DFT results

transition-state theory on optB88-vdW//r2SCAN+rVV10 predicts that tricarbonyl(2,3-dimethylbutadiene)ruthenium adsorbed on a full inhibitor layer of 3-hexyne (bound by hexyne → C6H9* + ½ H2; 3.2 per nm²), less one molecule per cell, on bare Ru(0001) (1.57 nm² cell, gas at 10 Pa) (remark: not checked against measurements; the adsorbed precursor has a lower state, perhaps behind a barrier; with estimated vibrations) has a log₁₀ of the equilibrium fractional surface coverage of the undissociated molecule at 250 °C, reactions excluded of -8.9.

transition-state theory on optB88-vdW//r2SCAN+rVV10 predicts that Mo(C6H6)2 adsorbed on a full inhibitor layer of bis(dimethylamino)dimethylsilane (bound by SiMe2(NMe2)2 + H* → SiC4H12N* + C2H7N; 1.8 per nm²), less one molecule per cell, on a-Al2O3 (7.2 OH/nm²) (lateral cell area 1.11 nm², under 10 Pa of gas) (remark: not checked against measurements; a structure isn't fully relaxed; one patch of a glass that a learned potential made; the slab has a lower form; with estimated vibrations) has a log₁₀ of the equilibrium fractional surface coverage of the undissociated molecule at 250 °C, reactions excluded of -1.5.

transition-state theory on optB88-vdW//r2SCAN+rVV10 predicts that MoOF4 adsorbed on a full inhibitor layer of acetylacetone (enol) (bound by Hacac → C5H7O2* + ½ H2; 3.4 per nm²), less one molecule per cell, on bare TiN(100) (1.78 nm² cell, gas at 10 Pa) (remark: not checked against measurements; its electronic state is in doubt; with estimated vibrations) has a log₁₀ of the equilibrium fractional surface coverage of the undissociated molecule at 400 °C, reactions excluded of 0.0.

transition-state theory on r2SCAN+rVV10 gives H2 adsorbed on β-Si3N4(0001) with 6.0 OH and 6.0 NH per nm², carrying the product of O-H* + Ru(EtCp)2 → O-Ru(EtCp)* + EtCpH (1.50 nm² cell, gas at 10 Pa) (remark: not checked against measurements; includes a rearrangement of the surface; the slab has a lower form) a log₁₀ of the equilibrium fractional surface coverage of the undissociated molecule at 250 °C, reactions excluded of -6.5.

transition-state theory on rev-vdW-DF2//r2SCAN+rVV10 gives pentakis(dimethylamido)tantalum adsorbed on a full inhibitor layer of bis(dimethylamino)dimethylsilane (bound by SiMe2(NMe2)2 + H* → SiC4H12N* + C2H7N; 2.1 per nm²) on a-SiO2 (4.1 OH/nm²) (lateral cell area 1.45 nm², under 10 Pa of gas) (remark: not checked against measurements; one patch of a glass that a learned potential made; the slab has a lower form; with estimated vibrations) a log₁₀ of the equilibrium fractional surface coverage of the undissociated molecule at 250 °C, reactions excluded of -9.4.

transition-state theory on optB88-vdW//r2SCAN+rVV10 gives tricarbonyl(trimethylenemethane)ruthenium adsorbed on a full inhibitor layer of butanethiol (bound by BuSH → C4H9S* + ½ H2; 6.1 per nm²), less one molecule per cell, on bare Cu(111) (1.48 nm² cell, gas at 10 Pa) (remark: not checked against measurements; with estimated vibrations) a log₁₀ of the equilibrium fractional surface coverage of the undissociated molecule at 250 °C, reactions excluded of -7.2.

transition-state theory on optB88-vdW//r2SCAN+rVV10 gives MoOCl4 adsorbed on a full inhibitor layer of pyridine (bound by pyridine → C5H4N* + ½ H2; 4.7 per nm²), less one molecule per cell, on clean tungsten (110) surface (lateral cell area 1.48 nm², under 10 Pa of gas) (remark: not checked against measurements; the inhibitors move aside, over an unknown barrier; with estimated vibrations) a log₁₀ of the equilibrium fractional surface coverage of the undissociated molecule at 400 °C, reactions excluded of 0.0.

transition-state theory on r2SCAN+rVV10 predicts that HfI4 adsorbed on clean molybdenum (110) surface (lateral cell area 1.12 nm², under 10 Pa of gas) has a log₁₀ of the equilibrium fractional surface coverage of the undissociated molecule at 250 °C, reactions excluded of 0.0.